Calculated properties

When a Co interstitial in 4H-silicon carbide (space group P6_3mc) (N↑ − N↓ equivalent to 1 μB at q = 0 and 0 μB at q = -1) is calculated with HISS (remark: one charge is never the lowest (negative U); such values missed their lab check), the emission linewidth at 0 K for electron capture by the 0 charge state is 0.38 eV and the emission FWHM at 0 K for hole capture in charge state -1 is 0.41 eV.
We ran ωB97M-V//PBE0-D3(BJ) on the gas-phase reaction SiH3N(C(CH3)(NCH(CH3)2))(CH(CH3)2) → HiPr-amd + SiH2 (HiPr-amd: N,N'-diisopropylacetamidine) (remark: not checked against measurements) and found that its heat of reaction, ΔH, at 298 K is 264.0 kJ/mol.
When wurtzite Al0.926Zn0.037Hf0.037N, 180° domain wall, (10-10) wall plane (zigzag-type IDB*, one random solid-solution snapshot, N = 216 sites) is calculated with r2SCAN+rVV10, the single-domain lattice constant a is 3.127 angstrom and the unit-cell parameter c in the single-domain state is 4.998 angstrom.
We ran transition-state theory on r2SCAN+rVV10 on the reaction Si-N + H2 → Si-H + H-N of one molecule with one Si-N bond in amorphous-phase Si2N2O (breaking one 1.88 Å bond picked so that both TS and product lie low in energy, where the target Si has 4 bonds to N and the outgoing N has 3 to Si, the breaking one meeting the others at 89° and 156°) (remark: not checked against measurements; a learned potential made the glass; no tunnelling or back reaction) and found that its log10(A/s⁻¹) at 25 °C (ZPE term included in A) is 12.8, its lg k at 400 °C (rate constant k in s⁻¹, reactant molecule already beside the bond) is 8.6, its log10(r/s⁻¹) for the per-bond rate r at 400 °C and an equilibrium gas pressure of 1 bar is -2.4, its log10(A/s⁻¹) at 400 °C (ZPE term included in A) is 12.8, its lg k at 900 °C (rate constant k in s⁻¹, reactant molecule already beside the bond) is 10.3 and its log10(r/s⁻¹) for the per-bond rate r at 900 °C and an equilibrium gas pressure of 1 bar is 1.4.
When a freestanding HfO2 membrane with (111) faces and 5 cation layers, derived from the centrosymmetric Pbcn polymorph (indices for (a, b, c) = (4.9, 5.7, 5.2) Å, 2 H2O(ads) per 48 Å² on each side) is calculated with r2SCAN on r2SCAN+rVV10 geometries (remark: the same calculation in r2SCAN+rVV10 missed its lab check), the surface energy γ (mean of both faces, relative to the crystal and free H2O at 0 K) is 0.2 J/m^2 and the reaction energy per H2O taken up by the bare film (negative if exothermic) is -1.864 eV.
We ran transition-state theory on r2SCAN+rVV10 on the reaction EtOH → OEt* + H* (by O-H scission; EtOH = ethanol) on bare Mo(110) (1.12 nm² cell, gas at 10 Pa) (remark: this method missed its lab check on sticking probabilities) and found that its Arrhenius activation energy for reaction from the adsorbed state (250 °C) is 0.10 eV, its log10(A / s⁻¹) for the reaction from the adsorbed state at 250 °C is 13.0, its log k (base 10, k in s⁻¹) for the surface reaction from the adsorbed state at 250 °C is 12.0, its log10(k_rev/s⁻¹) at 250 °C is -4.7 and its log10 of the reactive uptake coefficient at 250 °C is 0.0.
We ran ωB97M(2)//PBE0-D3(BJ) on the gas-phase reaction WCl4(OiPr)2 → WCl4(OiPr) + OiPr (remark: not checked against measurements) and found that its bond dissociation energy at 298 K (as an enthalpy) is 304.6 kJ/mol.
We ran DFT (PBEsol) on the band of the O-H stretch of hydrogen-bonded OH bonded to Si (the higher in wavenumber of 2 such; one mode per cell) at the reacting site after the step O-SiH3* + H2O → O-SiH2(OH)* + H2 (earlier: SiH3(NiPr2) binds at O-H and loses NiPr2 as HNiPr2) on (101) surface of α-cristobalite SiO2 with 4.9 Q³ silanols/nm² (1.6 nm² surface cell) (remark: such values missed their lab check in r2SCAN+rVV10; the product may have lower forms) and found that its harmonic vibrational frequency is 3381 cm-1.
We ran ωB97M-V/SMD//B3LYP-D4 with no outer waters on [Mn(CH2N5)(H2O)5]⁺ dissolved in water (octahedral, sextet, ligand bound by 1 ring N; ligand, in any protonation state: 5-aminotetrazolate) and found that its E(HOMO) is -8.716 eV, its LUMO eigenvalue (state may have diffuse character) is 0.470 eV, its continuum solvation energy is -360.8 kJ/mol and its dipole moment about the center of mass is 14.75 D.
We ran ωB97X-D3(BJ) on the gas-phase reaction CH3CH2SH + SiCl(OSiH3)3 → HCl + Si(OSiH3)3(SCH2CH3) (second reactant: a molecular model of a chloride; surface modeled: silica) and found that its entropy of reaction at 298 K and 1 bar is -55.0 J/(mol K) and its vibrational zero-point term in ΔrH is -2.8 kJ/mol.
When Si-O bond breaking by OH⁻(aq) in SiO2 modeled as a Si(OSiH3)2F-OSiH3 cluster (3 added explicit waters, c(etchant) = 1 mol/L, along the associative path) is calculated with ωB97M-V/SMD//B3LYP-D4 (remark: this method missed its lab check; no saddle was found, so a constrained structure stands in for it), the ΔG‡(TS1) vs. separated reactants (Si–O formation, 25 °C) is 42.0 kJ/mol.
When SnO2 (P42/mnm) at a substitutional Sb doping level of 8.6×10²⁰/cm³ (3.12% of Sn positions) (without spin-orbit coupling, periodic arrangement of neutral dopant atoms, undoped bulk r2SCAN cell dimensions) is calculated with HSE06 on r2SCAN geometries (remark: not checked against measurements), the EF − EC (rigid-band approximation, undoped host at the same electron concentration) is 1.130 eV and the DOS at the Fermi level in the rigid-band approximation (undoped host, same electron density) is 1.4e+21 per eV per cm³.
We ran r2SCAN meta-GGA on interstitial O at the metastable form of the Σ5 (310)[001] symmetric tilt grain boundary in θ-CuAl2 (Γ = 1/0.91 atoms/nm²) (remark: not checked against measurements; a lower structure may exist) and found that its segregation energy at the most stable site, relative to an interstitial site in bulk CuAl2 (negative = favourable) is -0.35 eV.
When polar orthorhombic (Pca21) ZrO2 with Lu on 6.25% of the cation sites and Nb on 6.25% of the cation sites (at zero stress, single quasirandom Zr28Lu2Nb2O64 supercell without domain walls, tensor axes: 1 long axis, 3 along P (P = 0 in fluorite)) is calculated with r2SCAN+rVV10 (remark: not checked against measurements), the elastic stiffness constant C44 is 86 GPa, the elastic stiffness constant C55 is 87 GPa and the elastic stiffness constant C66 is 124 GPa.
When GaN in the sodium chloride structure with Be occupying 12.5% of the cation positions and 4.17% of the N positions left vacant to balance the charge (fully relaxed, single Ga42Be6N46 SQS) is calculated with HSE06 on r2SCAN+rVV10 geometries (remark: this method missed its lab check), the computed band-gap energy (counting any defect levels) is 2.5 eV.
We ran DD-r2SCAN on Au substituting for Ga in gallium phosphide (GaP) (N↑ − N↓ equivalent to 3 μB at q = +1 and 2 μB at q = 0) (remark: the spin is unsure; such values missed their lab check) and found that its vertical optical emission energy, conduction band to defect, charge +1 before capture is 2.07 eV and its vertical photoionization energy for hole emission from charge state +1 is 0.29 eV.
We ran HSE06 hybrid DFT on a C dangling bond (backed by three Si, a C adatom over a second-layer C) with added H near the interface of SiO2 on the polar faces of 4H-SiC (model 2) (0.4 Å into the amorphous SiO2 from interface 1, the Si face, (0001), of 4H-SiC against SiO2) (remark: one site in one model; one charge is only metastable; a lower structure may be missing; the defect moves or rebonds away from this site; this method missed its lab check) and found that its position of the +1/0 charge transition level relative to the valence-band maximum of 4H-SiC is -0.07 eV.
We ran transition-state theory on r2SCAN-D4//PBE0-D3(BJ) on the gas-phase reaction Si(NHiPr)(NMe2)3 → SiH(NMe2)3 + HN=CMe2 (remark: not checked against measurements) and found that its log10 of the high-pressure-limit rate constant in s⁻¹ at 200 °C is -19.0, its log10 of the high-pressure-limit rate constant in s⁻¹ at 300 °C is -13.5 and its log10 of the high-pressure-limit rate constant in s⁻¹ at 400 °C is -9.5.
When WCl5 adsorbed on clean Ru(0001) (10 Pa gas pressure, 1.01 nm² cell) is calculated with transition-state theory on optB88-vdW//r2SCAN+rVV10 (remark: not checked against measurements), the log10 of the equilibrium site occupancy (fraction of sites) by the intact molecule at 250 °C, neglecting reactions is 0.0.
We ran optB88-vdW//rev-vdW-DF2 on WF4 adspecies on the Si termination of tetragonal WSi2(112) (remark: the same calculation in rev-vdW-DF2 missed its lab check; some starts fell apart, so it may be short-lived) and found that its binding energy to the surface (negative if bound) is -2.58 eV and its formation energy relative to W(s), HF(g) and H2(g) is -2.68 eV.
When the aqueous ligand exchange [Ni(H2O)6]²⁺ + I⁻ → [NiI(H2O)5]⁺ + H2O is calculated with r2SCAN-D4/SMD//B3LYP-D4 with 12 explicit outer waters (remark: the same calculation in ωB97M-V/SMD missed its lab check; the method's mean absolute error on like measurements is 1.9 log units), the log10 of the complex formation constant at 25 °C is -1.4.
We ran ωB97M-V/SMD//B3LYP-D4 with no outer waters on the aqueous-phase ligand substitution step [Ti(H3SiO4)(OH)(H2O)4]²⁺ + H4SiO4 ⇄ [Ti(H3SiO4)2(H2O)4]²⁺ + H2O (ligand, in any protonation state: silicate) (remark: not checked against measurements, and ωB97M-V/SMD's mean absolute error on binding constants is 8.1 log units) and found that its log K at 25 °C is -0.4 and its ΔrG° at 25 °C is 2.2 kJ/mol.
We ran HSE06 hybrid DFT on a vacancy of O next to a vacancy of O in bixbyite In2O3 (space group Ia-3) (net spin 1 μB at charge +3 and 0 μB at charge +2, in a metastable form at charge +3) (remark: one charge is never the lowest (negative U); the pair isn't bound at some charges) and found that its total mass-weighted distortion ΔQ (+3/+2) is 3.06 amu^½ Å and its largest single-atom relaxation between charge states +3 and +2 is 0.24 angstrom.
When the jump of one host Zr atom into a neighboring Zr vacancy in Zr2Si (space group I4/mcm) (3.17 Å jump with fractional vector 0.18, 0.18, -0.5) is calculated with RPBE (remark: not checked against measurements; not relaxed in its magnetic state), the activation barrier for the jump is 1.56 eV.